Simulation summary

Cu2SnS3 (Cc)
functional: DFT-r2SCAN
Δa/a (%) per 1% ΔV/V: 0.32
percentage b-axis strain at 1% volumetric strain: 0.33
percentage lattice strain Δc/c at 1% volume dilatation: 0.34

Pd3P2S8 (P-3m1), free carriers (electrons)
functional: r2SCAN + SOC
900 K Seebeck coefficient when doped to 1e+18 carriers per cubic centimeter: -753 μV/K
900 K Seebeck coefficient when doped to 1e+19 carriers per cubic centimeter: -555 μV/K
900 K Seebeck coefficient when doped to 1e+20 carriers per cubic centimeter: -358 μV/K
900 K Seebeck coefficient when doped to 1e+21 carriers per cubic centimeter: -175 μV/K

langasite-type Ca3Ga3NbSi2O14
functional: DFT-r2SCAN
Kurtz–Perry effective second-harmonic generation coefficient d_KP: 0.66 pm/V
largest nonlinear optical coefficient d with fundamental and second harmonic polarised in the same direction: 0.96 pm/V
Miller coefficient: 0.050 pm/V

SrAl4O7 (Pmn21), at 300 K
functional: DFT-r2SCAN
frequency below which phonons contribute 50% of κ_L in 100 nm grains: 310 cm^-1
frequency below which phonons contribute 90% of κ_L in 100 nm grains: 575 cm^-1

In2AlN3 (Cmc21)
functional: DFT-r2SCAN
position of the strongest Raman peak: 482 cm^-1
strongest Raman peak area as % of total spectral area: 17
Raman scattering efficiency of the most intense mode: 130 ×10⁻⁹ per cm per sr
Raman efficiency (total): 780 ×10⁻⁹ per cm per sr
⟨ε_∞⟩: 6.09

PrCuSn (P63/mmc), hole carriers
functional: DFT-HSE06
300 K Seebeck coefficient when doped to 1e+18 carriers per cubic centimeter: -7 μV/K
300 K Seebeck coefficient when doped to 1e+19 carriers per cubic centimeter: -7 μV/K
300 K Seebeck coefficient when doped to 1e+20 carriers per cubic centimeter: -7 μV/K
300 K Seebeck coefficient when doped to 1e+21 carriers per cubic centimeter: -5 μV/K

MgC2S2O6F6 (R-3)
functional: r2SCAN+rVV10
mass-specific isochoric heat capacity at 298 K: 0.822 J g⁻¹ K⁻¹

Ca3Mg2Cu2P4 (P-3m1), at 300 K
functional: DFT-r2SCAN
phonon thermal conductivity in the a direction inside one 100 nm grain: 4.8 W m⁻¹ K⁻¹
lattice thermal conductivity along the b axis within a single 100 nm grain: 4.8 W m⁻¹ K⁻¹
c-axis lattice thermal conductivity of a single 100 nm grain: 2.2 W m⁻¹ K⁻¹

Ba4PtGa3 (Pmm2)
functional: DFT-r2SCAN
plasma frequency along the a axis: 3.1 eV
Drude plasma frequency along b: 2.3 eV
plasma energy along the c axis: 1.6 eV

PdAuBi2 (P-3m1)
functional: DFT-r2SCAN
superconducting pairing gap: 0.12 meV
superconducting London penetration depth: 39 nm
coherence length in the superconducting state: 1100 nm
phonon-enhanced Sommerfeld coefficient: 5.7 mJ/(K² mol of formula units)
sum of the spin-up and spin-down DOS at the Fermi energy: 0.39 per eV per atom
plasma frequency: 6.3 eV

ErP (Fm-3m)
functional: DFT-r2SCAN
T_c (μ* = 0.10, no 4f moments): 0.00 K
T_c (μ* = 0.16, no 4f moments): 0.00 K

Ca5Bi3F (I4/mcm)
functional: r2SCAN+rVV10
average frequency weighted by the Ca partial VDOS: 156 cm^-1
average frequency weighted by the Bi partial VDOS: 72 cm^-1
average frequency weighted by the F partial VDOS: 245 cm^-1

Sr2InTaO6 (P21/c), at 300 K
functional: DFT-r2SCAN
frequency below which phonons contribute 50% of κ_L in 100 nm grains: 75 cm^-1
frequency below which phonons contribute 90% of κ_L in 100 nm grains: 326 cm^-1

Ti3Mn2Pt (P4/mmm)
functional: PBEsol + SOC
(1/ρ)(dρ/dT) at 300 K: 0.38 % per K
volume resistivity at 77 K: 3.0 uOhm cm
resistivity of a 8 nm nanowire along the most favorable of the three axes at 300 K: 36 uOhm cm
300 K current-weighted mean free path of conduction electrons: 11 nm
Drude momentum relaxation time at 300 K: 21 fs
κ_e (Wiedemann–Franz, 300 K): 32 W m⁻¹ K⁻¹

hexagonal K2SiF6
functional: DFT-r2SCAN
mass-specific isochoric heat capacity at 298 K: 0.807 J g⁻¹ K⁻¹

FeScIrO6 (P-31c), at 600 K
functional: r2SCAN+U
phonon thermal conductivity in the a direction inside one 100 nm grain: 2.4 W m⁻¹ K⁻¹
lattice thermal conductivity along the b axis within a single 100 nm grain: 2.4 W m⁻¹ K⁻¹
c-axis lattice thermal conductivity of a single 100 nm grain: 2.1 W m⁻¹ K⁻¹

Ba11In6O3 (I4/mcm)
functional: DFT-r2SCAN
phonon cut-off frequency ν_max: 284 cm^-1
DOS-weighted average phonon frequency ω_av: 93 cm^-1
Debye temperature θ_D from the average phonon frequency: 179 K
largest gap in the phonon spectrum: 8 cm^-1
ZPVE: 17.3 meV per atom
mass-specific isochoric heat capacity at 298 K: 0.217 J g⁻¹ K⁻¹

MnP4 (Cc), holes
functional: HSE06 + SOC
900 K Seebeck coefficient when doped to 1e+18 carriers per cubic centimeter: 750 μV/K
900 K Seebeck coefficient when doped to 1e+19 carriers per cubic centimeter: 553 μV/K
900 K Seebeck coefficient when doped to 1e+20 carriers per cubic centimeter: 358 μV/K
900 K Seebeck coefficient when doped to 1e+21 carriers per cubic centimeter: 188 μV/K

PrCd3P3 (P63/mmc)
functional: DFT-r2SCAN
highest polar LO phonon frequency: 321 cm^-1

Pr3Si2S8Br (C2/c)
functional: DFT-r2SCAN
centre of the most intense infrared absorption band: 548 cm^-1
intensity of the strongest IR band: 776 km/mol
total IR intensity: 5801 km/mol
highest polar LO phonon frequency: 577 cm^-1

AgIn3P2Te2 (P-4m2), hole carriers
functional: HSE06 + SOC
300 K Seebeck coefficient when doped to 1e+18 carriers per cubic centimeter: 360 μV/K
300 K Seebeck coefficient when doped to 1e+19 carriers per cubic centimeter: 200 μV/K
300 K Seebeck coefficient when doped to 1e+20 carriers per cubic centimeter: 138 μV/K
300 K Seebeck coefficient when doped to 1e+21 carriers per cubic centimeter: 78 μV/K

Ba3Hf2VO9 (C2/m), at 600 K
functional: r2SCAN+U
phononic part of the thermal conductivity: 2.9 W m⁻¹ K⁻¹
lattice thermal conductivity κ_l in the absence of isotopic disorder: 2.9 W m⁻¹ K⁻¹
phonon thermal conductivity for a grain size of 100 nm: 2.5 W m⁻¹ K⁻¹
phonon thermal diffusivity D_ph: 1.0 mm²/s
C_V per unit volume: 2.84 MJ/(m³ K)
heat-capacity-weighted mean anharmonic linewidth relative to frequency (%): 4.9

Ge3SeS2 (P21/m)
functional: r2SCAN+rVV10
phonon cut-off frequency ν_max: 321 cm^-1
maximum longitudinal phonon frequency at the Gamma point: 317 cm^-1
DOS-weighted average phonon frequency ω_av: 157 cm^-1
Debye temperature θ_D from the average phonon frequency: 301 K
largest gap in the phonon spectrum: 6 cm^-1
ZPVE: 29.2 meV per atom

Ba2Ca2As2O (I4/mmm), at 600 K
functional: r2SCAN+rVV10
phonon thermal conductivity in the a direction inside one 100 nm grain: 1.6 W m⁻¹ K⁻¹
lattice thermal conductivity along the b axis within a single 100 nm grain: 1.6 W m⁻¹ K⁻¹
c-axis lattice thermal conductivity of a single 100 nm grain: 0.69 W m⁻¹ K⁻¹